DFT results

DFT (r2SCAN) predicts that Au2HgSnS2Te2 in Fmm2 has an electronic DOS in a window of about ±0.2 eV centered on the Fermi energy of 0.085 states/eV per atom.

DFT (LDA) gives monoclinic SSe$_{3}$SnZr in No. 8 ((100) plane strained biaxially by +1.6%, remaining dimensions unchanged) an electronic DOS in a window of about ±0.2 eV centered on the Fermi energy of 0.267 states/eV per atom.

DFT (r2SCAN) gives rhombohedral LuMoN$_{2}$ in No. 166 an electronic DOS in a window of about ±0.2 eV centered on the Fermi energy of 0.384 states/eV per atom and a mean Fermi velocity ⟨v$_{F}$⟩ of 4.551 10⁵ m/s.

hybrid DFT (HSE06) predicts that tetragonal Al$_{5}$CuRh$_{4}$ in No. 123 (-1.2% (001) biaxial strain) (remark: doubtful) has an electronic DOS in a window of about ±0.2 eV centered on the Fermi energy of 0.149 states/eV per atom.

SCAN+rVV10 predicts that cubic F$_{6}$KRe in No. 225 (remark: doubtful: the average over energy may be far from the value at the Fermi level itself, and can even change the other way) has an electronic DOS in a window of about ±0.2 eV centered on the Fermi energy of 1.015 states/eV per atom.

DFT (PBEsol) predicts that trigonal In$_{2}$SSnTe$_{2}$ in No. 156 (lattice fixed to that of In$_{2}$GeSTe$_{2}$) has an electronic DOS in a window of about ±0.2 eV centered on the Fermi energy of 0.503 states/eV per atom.

DFT (r2SCAN) gives trigonal As$_{3}$B$_{2}$Ga$_{2}$Sb in No. 156 (+2% (10-10) biaxial strain) an electronic DOS in a window of about ±0.2 eV centered on the Fermi energy of 0.161 states/eV per atom, an E$_{strained}$ − E$_{unstrained}$ of 8.340 meV per atom and an average in-plane stress (σ$_{xx}$ + σ$_{yy}$)/2 (tensile > 0) of 3.526 GPa.

DFT (PBEsol) gives AgCu2Al in Pm (-1.2% uniaxial strain along [010]) an electronic DOS in a window of about ±0.2 eV centered on the Fermi energy of 0.278 states/eV per atom and a uniaxial stress (+ tensile, − compressive) of -1.175 GPa.

OFR2 gives Hf2MnCo3 in R-3m (-1.5% biaxial strain in the (0001) plane) an electronic DOS in a window of about ±0.2 eV centered on the Fermi energy of 1.167 states/eV per atom, a spin polarization near E$_{F}$ of -4.96 % and a largest atomic spin magnetic moment of 2.195 μB.

DFT (r2SCAN) predicts that orthorhombic SnTi$_{2}$W in No. 63 ([010], [001] shear strain component = +2.25%) has an electronic DOS in a window of about ±0.2 eV centered on the Fermi energy of 0.342 states/eV per atom, an E$_{strained}$ − E$_{unstrained}$ of 1.712 meV per atom and a shear stress of 1.376 GPa.

LDA+SOC predicts that UWN4 in P4/mmm has an electronic DOS in a window of about ±0.2 eV centered on the Fermi energy of 0.437 states/eV per atom.

DFT (PBEsol) gives MgCuAgZn6 in Cm (+1.5% biaxial strain in the (010) plane, other dimensions held) an electronic DOS in a window of about ±0.2 eV centered on the Fermi energy of 0.278 states/eV per atom, an E$_{strained}$ − E$_{unstrained}$ of 4.092 meV per atom and an average in-plane stress (σ$_{xx}$ + σ$_{yy}$)/2 (tensile > 0) of 2.842 GPa.

MS-PBEl predicts that tetragonal Br$_{2}$Cl$_{4}$CsOsRb in No. 119 has an electronic DOS in a window of about ±0.2 eV centered on the Fermi energy of 0.612 states/eV per atom, a spin polarization near E$_{F}$ of -100 % and a largest atomic spin magnetic moment of 1.475 μB.

DFT (r2SCAN) gives tetragonal GeIn$_{2}$Te$_{4}$ in No. 119 an electronic DOS in a window of about ±0.2 eV centered on the Fermi energy of 0.520 states/eV per atom.

HSE03 predicts that monoclinic FeSe$_{2}$Tl in No. 12 (-3% uniaxial deformation along [010], cell otherwise fixed) (remark: not the ground state; doubtful: this method may have relaxed the cell to another structure than the given one) has an electronic DOS in a window of about ±0.2 eV centered on the Fermi energy of 0.314 states/eV per atom.

DFT (r2SCAN) predicts that tetragonal CoPb$_{2}$V$_{5}$ in No. 115 (remark: doubtful: the average over energy may be far from the value at the Fermi level itself, and can even change the other way) has an electronic DOS in a window of about ±0.2 eV centered on the Fermi energy of 0.857 states/eV per atom.